Computed values

compound  symmetry  functional  formation energy [eV per atom]
CdCu$_{4}$O$_{5}$  I$\bar{4}$m2  r²SCAN  -0.6
Y$_{2}$CuZnAs$_{2}$O$_{2}$  P$\bar{4}$m2  HSE06  -1.9
Cd$_{3}$SSe$_{2}$  P3m1  PBEsol  -0.6
LiGaSbH  P3m1  vdW-DF2  -0.2
CaHgO$_{2}$  R$\bar{3}$m  LDA  -2.1
Sr2Al3  Fdd2  optB88-vdW  -0.3
LuNbAl4  F-43m  HSE06  -0.5
CuRh$_{2}$Zn  I$\bar{4}$m2  PBEsol  -0.1